Simulation summary

compound & space group & case & theory & remark & result \\
\hline
4H-carborundum & - & gallium–chlorine complex (Ga_{Si}–Cl_{C}), lowest formation energy configuration for each q & HSE06 & not checked against measurements & change in formation energy at a hydrostatic volume change of -1.5% (charge +1, Fermi level at the valence band top) 322 meV; change in formation energy at a hydrostatic volume change of +1.5% (charge +1, Fermi level at the valence band top) -317 meV; change in formation energy at -2% biaxial strain in the (001) plane (charge +1, Fermi level at the valence band top) 939 meV; change in formation energy at +2% biaxial strain in the (001) plane (charge +1, Fermi level at the valence band top) -784 meV; change in formation energy at -1% strain under uniaxial stress along [100] in the most favourable orientation (charge +1, Fermi level at the valence band top) 220 meV; change in formation energy at +1% strain under uniaxial stress along [100] in the most favourable orientation (charge +1, Fermi level at the valence band top) -149 meV \\
theta-aluminum(III) oxide & - & silicon–magnesium complex (Si_{Al}–Mg_{Al}), lowest formation energy configuration for each q & HSE06 & the supercell may bias an open shell's anisotropy; not checked against measurements & change in formation energy at a hydrostatic volume change of -1.5% (charge +1, Fermi level at the valence band top) 78 meV; change in formation energy at a hydrostatic volume change of +1.5% (charge +1, Fermi level at the valence band top) -82 meV; change in formation energy at -2% biaxial strain in the (001) plane (charge +1, Fermi level at the valence band top) 198 meV; change in formation energy at +2% biaxial strain in the (001) plane (charge +1, Fermi level at the valence band top) -215 meV; change in formation energy at -1% strain under uniaxial stress along [100] (charge +1, Fermi level at the valence band top) 33 meV; change in formation energy at +1% strain under uniaxial stress along [100] (charge +1, Fermi level at the valence band top) -34 meV \\
hafnon (hafnium(IV) silicate) & - & silicon–aluminum complex (Si_{Hf}–Al_{Si}), lowest formation energy configuration for each q & HSE06 & the supercell may bias an open shell's anisotropy; not checked against measurements & change in formation energy at a hydrostatic volume change of -1.5% (charge -2, Fermi level at the valence band top) 176 meV; change in formation energy at a hydrostatic volume change of +1.5% (charge -2, Fermi level at the valence band top) -214 meV; change in formation energy at -2% biaxial strain in the (001) plane (charge -2, Fermi level at the valence band top) 4 meV; change in formation energy at +2% biaxial strain in the (001) plane (charge -2, Fermi level at the valence band top) -276 meV; change in formation energy at -1% strain under uniaxial stress along [100] in the most favourable orientation (charge -2, Fermi level at the valence band top) -18 meV; change in formation energy at +1% strain under uniaxial stress along [100] in the most favourable orientation (charge -2, Fermi level at the valence band top) -82 meV \\
monoclinic hafnium(IV) oxide & P2₁/c, monoclinic & vacancy–sulfur complex (V_{O}–S_{O}), lowest formation energy configuration for each q & HSE06 & not checked against measurements & change in formation energy at a hydrostatic volume change of -1.5% (charge +2, Fermi level at the valence band top) 156 meV; change in formation energy at a hydrostatic volume change of +1.5% (charge +2, Fermi level at the valence band top) -170 meV; change in formation energy at -2% biaxial strain in the (001) plane (charge +2, Fermi level at the valence band top) 203 meV; change in formation energy at +2% biaxial strain in the (001) plane (charge +2, Fermi level at the valence band top) -354 meV; change in formation energy at -1% strain under uniaxial stress along [100] (charge +2, Fermi level at the valence band top) 56 meV; change in formation energy at +1% strain under uniaxial stress along [100] (charge +2, Fermi level at the valence band top) -54 meV \\